First-principles data

compound, theory, remark, result
"Σ13(510) W grain boundary with B and H at interstitial sites 1 and 3, respectively", PET-MAD (a learned potential), -, energy of segregation per defect -2.41 eV; grain-boundary free volume 0.385 Å
Ru (10-12) GB with C_i (site 2) + S_Ru (tight site), PET-MAD (a learned potential), -, energy of segregation per defect -0.664 eV; specific grain-boundary energy -0.5 J/m^2; grain-boundary free volume 0.960 Å
a Σ13(320) grain boundary in Mo with S for its tight atom, "LDA (SIESTA, on a learned potential's structure, single-ζ, mesh ang: 28, reach ang: 12, transmission mesh ang: 130)", -, resistance-area product 0.7816 fΩ m²
"Ga substituting for Si in plane 1 (site 2, 1 Ti, 1 Ge and 3 Si neighbors) of the amorphous Ti0.50(Si,Ge)0.50/Si0.5Ge0.5 interface (wide sample 9)", "a tunnelling model on r2SCAN (VASP, relaxed)", -, log10 of the specific contact resistance in Ω cm² -9.17
"Al for Ge in the film (site 6, with 1 Ti, 4 Ge and 1 Si as neighbours) at a contact of amorphous Ti0.50(Si,Ge)0.50 on Si0.5Ge0.5, sample 11", "PET-MAD (a learned potential, unrelaxed)", -, segregation energy E_seg from the bulk -0.24 eV
"Pd jump in a-SiO2 (model C, path O–Si⁴⁺–O, site 60, θ(Si–O–Si) = 131°, 129°)", PET-MAD (a learned potential), -, formation energy E_f relative to the atom in bulk crystalline Si 1.90 eV; migration barrier height ΔEm 2.56 eV
Σ19(116) boundary in tungsten with sulfur replacing the host atom at the spacious site, PET-MAD (a learned potential), -, energy of segregation per defect -2.61 eV; grain-boundary free volume 0.953 Å
Ru (10-13) grain boundary with substitutional S at both the loose and tight sites in a 2-fold supercell, PET-MAD (a learned potential), -, energy of segregation per defect -0.0191 eV; grain-boundary free volume 0.772 Å
"oxygen diffusion step along O–Si(IV)–O at the interface between (001) silicon and SiO2 (model B, around site no. 16, with Si–O–Si angles of 143° and 152°) under a strain of +2.0% with total charge +1", DFT-HSE06, -, ΔEf referenced to the atom in the Si crystal and the host at the same charge q 4.29 eV; ΔE of the hop 0.200 eV; migration barrier height ΔEm 0.453 eV
"substitutional B on Si site 2 of plane 3, with 4 Si nearest neighbors, in sample 26 of an amorphous Ti0.50Si0.50 contact to Si", "a tunnelling model on r2SCAN (VASP, relaxed)", -, log10 of the specific contact resistance in Ω cm² -8.95
"C for Ge in the film (site 1, with 2 Ni and 3 Ge as neighbours) at a contact of amorphous Ni0.50Ge0.50 on Ge, sample 2", "PET-MAD (a learned potential, unrelaxed)", -, segregation energy E_seg from the bulk 0.754 eV
"a Σ3(111) grain boundary in Mo with O in hole 2, in a 2-fold cell", "LDA (VASP, on a learned potential's structure)", -, energy of segregation per defect -2.46 eV; specific grain-boundary energy 0.865 J/m^2
iridium (111) surface with adsorbed O atoms, "r2SCAN (our DFT code, four layers)", -, adsorption energy E_ads of O at 1/4 monolayer -1.76 eV; ΔWF at 1/4 ML coverage 0.20 eV
O/Cu(1 ML)/Ru(0001), BEEF-vdW (Quantum ESPRESSO), -, "adsorption energy E_ads of O at 1/4 monolayer -1.70 eV; ΔE_ads(O, 1/4 → 1/2 ML) -0.629 eV; differential Ead of O (θ from 1/2 to 1 ML) 0.729 eV; ΔWF at 1/4 ML coverage 1.06 eV; frequency of the oxygen vibration normal to the surface at 1/4 ML coverage 404 cm-1"
"Σ = 11 (113) CSL boundary in iridium (2-fold simulation cell) with one H atom in each of voids 1 and 2, O in place of the loosely packed Ir atom and Si in place of the tightly packed one", DFT-r2SCAN, -, energy of segregation per defect -0.636 eV; specific grain-boundary energy -1.06 J/m^2; grain-boundary free volume 1.53 Å
oxygen on Hf(0001), the mean of r2SCAN and BEEF-vdW, may be unconverged, ΔWF at 1/4 ML coverage -0.29 eV
"Si-site As at the junction of amorphous Ti0.50Si0.50 with Si (sample no. 17, layer 2, site no. 4, local environment: 3 Ti, 3 Si)", HSE06 + SOC, -, segregation energy E_seg from the bulk -0.753 eV; change in n-type Schottky barrier height -0.168 eV
"P hopping along Ge(for Si²⁺)-O-Si³⁺ at a Si(001)/SiO2 interface, model B (across 19: Si-O-Si 148°) at -1.2% strain", PET-MAD (a learned potential), -, formation energy E_f relative to the atom in bulk crystalline Si 4.08 eV; ΔE of the hop 1.29 eV
"O hopping along Ge(for Si³⁺)-CH2(for O)-Ge(for Si⁴⁺) at a Si(001)/SiO2 interface, model A (across 1: Si-O-Si 118°)", "HSE06 (VASP, on a learned potential's structure)", -, formation energy E_f relative to the atom in bulk crystalline Si 1.68 eV; migration barrier height ΔEm 2.09 eV
"phosphorus incorporated on the silicon site surrounded by 2 Ti, 1 Ge and 2 Si (plane 1, site 3) in sample 16 of Si0.5Ge0.5 contacted with amorphous Ti0.50(Si,Ge)0.50", "a tunnelling model on r2SCAN (VASP, relaxed)", -, log10 of the specific contact resistance in Ω cm² -8.82
O/Ru(0001) (ε = -2.5%), the mean of r2SCAN and BEEF-vdW, -, "adsorption energy E_ads of O at 1/4 monolayer -2.70 eV; ΔE_ads(O, 1/4 → 1/2 ML) -2.16 eV; differential Ead of O (θ from 1/2 to 1 ML) -1.46 eV; ΔWF at 1/4 ML coverage 0.26 eV; energy to exchange the top two layers with adsorbed oxygen 0.00 eV atom⁻¹"
O adsorbed on monolayer Pd on Ru(0001) after exposure to 1 L of O2 at 450 K, the mean of r2SCAN and BEEF-vdW, -, incremental adsorption energy per atom for the last O atoms -0.765 eV; adsorption energy averaged over all adsorbed O atoms -0.759 eV
Mo Σ3(110) twist GB with C_i at site 1, "LDA (SIESTA, on a learned potential's structure, single-ζ)", -, resistance-area product 1.260 fΩ m²
O/Sc(0001) (ε = +0.7%), "r2SCAN (our DFT code, four layers)", -, adsorption energy E_ads of O at 1/4 monolayer -6.87 eV; frequency of the oxygen vibration normal to the surface at 1/4 ML coverage 277 cm-1
oxygen on Zn(0001), BEEF-vdW (Quantum ESPRESSO), -, "adsorption energy E_ads of O at 1/4 monolayer -2.02 eV; ΔE_ads(O, 1/4 → 1/2 ML) -1.32 eV; differential Ead of O (θ from 1/2 to 1 ML) 1.04 eV; ΔWF at 1/4 ML coverage 1.07 eV; frequency of the oxygen vibration normal to the surface at 1/4 ML coverage 388 cm-1"
N hopping along Si³⁺-CH2(for O)-Si³⁺ at a rough Si(001)/SiO2 interface (across 21: Si-O-Si 146°) at +5.0% strain, "HSE06 (CP2K, on a learned potential's structure)", -, formation energy E_f relative to the atom in bulk crystalline Si 0.0341 eV; migration barrier height ΔEm 1.12 eV
"Sb for Si in plane 1 (site 2, with 2 Ti, 2 Ge and 2 Si as neighbours) at a contact of amorphous Ti0.33(Si,Ge)0.67 on Si0.5Ge0.5, sample 4", "r2SCAN (VASP, relaxed)", -, segregation energy E_seg from the bulk -0.663 eV; change in n-type Schottky barrier height -0.108 eV; excess volume introduced by the dopant 9.52 Å³
"substitutional Sb on Si site 1 of plane 2, with 4 Si nearest neighbors, in sample 4 of an amorphous Co0.50Si0.50 contact to Si", DFT-r2SCAN, -, excess volume introduced by the dopant 7.54 Å³; energy change remaining after removal of the dopant -0.022 eV; magnitude of the volume change remaining once the dopant is removed 0.62 Å³
"Ga for Si in plane 2 (site 3, with 4 Si as neighbours) at a contact of amorphous Ni0.50Si0.50 on Si, sample 4", DFT-r2SCAN, -, excess volume introduced by the dopant -0.276 Å³; energy change remaining after removal of the dopant 0.0021 eV; magnitude of the volume change remaining once the dopant is removed 0.18 Å³
oxygen on Be(0001) at +0.8% strain, PET-MAD (a learned potential), -, "adsorption energy E_ads of O at 1/4 monolayer -4.56 eV; ΔE_ads(O, 1/4 → 1/2 ML) -4.68 eV; differential Ead of O (θ from 1/2 to 1 ML) -3.48 eV; frequency of the oxygen vibration normal to the surface at 1/4 ML coverage 463 cm-1"
O/Pt(1 ML)/Ta(110), PET-MAD (a learned potential), -, "adsorption energy E_ads of O at 1/4 monolayer -1.41 eV; ΔE_ads(O, 1/4 → 1/2 ML) -0.963 eV; differential Ead of O (θ from 1/2 to 1 ML) 0.069 eV; frequency of the oxygen vibration normal to the surface at 1/4 ML coverage 375 cm-1"
oxygen on a monolayer of Ir on Pt(111) at -0.5% strain, the mean of r2SCAN and BEEF-vdW, -, adsorption energy E_ads of O at 1/4 monolayer -2.15 eV; frequency of the oxygen vibration normal to the surface at 1/4 ML coverage 454 cm-1; energy to exchange the top two layers with adsorbed oxygen 0.20 eV atom⁻¹